Simulation summary

| Formula | Symmetry | Functional | Plasma frequency [eV] | rms band velocity at the Fermi level [×10⁵ m/s] | ρ0λ product [×10⁻¹⁶ Ω m²] | Smallest intraband plasma frequency [eV] | Maximum plasma frequency [eV] | Resistivity × MFP along the best axis [×10⁻¹⁶ Ω m²] |
|---|---|---|---|---|---|---|---|---|
| Ti₄Ru₃Pd | Pmmm | r2SCAN meta-GGA | 3.63 | 3.08 | 13.3 | 2.44 | 4.14 | 10.1 |